With ωB97M-V/C-PCM//B3LYP-D4, we obtain for the aqueous cleavage of the Si-C bond of Si(OH)2-CH2 in the ring Si(OH)2CH2(SiH2CH2)2 (a cluster model of SiC or SiCO) by HF (3 further explicit waters, etchant at 1 mol/L, associative path) (remark: this method missed its lab check; the change with temperature is unreliable; a lower path may exist) a log10 of the Eyring rate per bond in s⁻¹ (80 °C, 1 mol/L of etchant) of -14.5.
Calculations on the splitting of surface-bound CH₃CH₂I into surface-bound C₂H₅ and I on the molybdenum (110) surface already carrying 2.3 cyclopentadienyl ligands per square nanometer (1.75 nm² cell) with optB88-vdW//rev-vdW-DF2 (remark: the same calculation in rev-vdW-DF2 missed its lab check on clean surfaces' barriers) yield an activation barrier from the adsorbed reactant of 0.26 eV and a reverse activation barrier from the separately adsorbed products of 2.33 eV.
With HSEsol, we obtain for F on O's site next to Sc on Hf's site in monoclinic HfO2 (P21/c) (in its lowest form at each charge) (remark: the supercell may bias an open shell's anisotropy; not checked against measurements) a slope of the formation energy with tensile biaxial strain in the (001) plane (charge +1, Fermi level at the valence band top) of -6 meV/% and a slope of the formation energy with tensile strain under uniaxial stress along [100] (charge +1, Fermi level at the valence band top) of 12 meV/%.
Calculations on an extra Si atom in amorphous Ni50Ta50 (relaxed from the largest voids, mean over sites) with RPBE on r2SCAN geometries (remark: not checked against measurements; a learned potential made the glass) yield a solution energy (against bulk Si) of -0.64 eV.
With HSE06, we obtain for interstitial H near the interface of SiO2 on relaxed Si0.75Ge0.25(001) (8.6 Å into the Si0.75Ge0.25 from interface 1, bonded to 2 Si at charge +1, bonded to 1 Si at charge -1) (remark: one site in one model; shallow levels aren't counted; its depth differs with its charge) a stable charge with the Fermi level at the VBM of Si0.75Ge0.25 of 1 e and a stable charge with the Fermi level at the CBM of Si0.75Ge0.25 of -1 e.
With PBEsol on rescaled r2SCAN geometries, we obtain for a free-standing (101) nanofilm (thickness 1.12 nm) of copper dialuminide (CuAl₂) (I4/mcm) (18 atomic layers, both faces Al-terminated and cut 0.34 Å above the next Cu layer, with 4.3 H atoms/nm² adsorbed in an ordered layer on the top face, 300 K, current along [1-1-1]) (remark: not checked against measurements; for the clean film: partly reconstructed from the ideal cut) a ratio to the clean film's ballistic conductance (along the same crystal direction) of 0.912.
Calculations on tetragonal-phase ZrO₂ (P42/nmc) with substitutional carbon on 3.12% of the anion sublattice and 3.12% of oxygen sites left empty as compensating vacancies (stress-free, Zr32C2O60 cell) with r2SCAN (remark: the same calculation in r2SCAN+rVV10 missed its lab check) yield a mean static permittivity (at fixed strain) of 45.7, a lowest principal static permittivity (at fixed strain) of 21.1, a middle principal static permittivity (at fixed strain) of 54.6 and a highest principal static permittivity (at fixed strain) of 61.5.
Calculations on a hydroxyl's O at an O vacancy holding two H (charge +2) in amorphous In-Ga oxide (In:Ga = 3:1) with LAK ΔSCF on r2SCAN geometries (remark: a learned potential made the glass; some sites include a lasting rearrangement of the glass) yield a scatter (1σ) of the core-level O 1s binding-energy shift (over 8 sites) of 0.47 eV.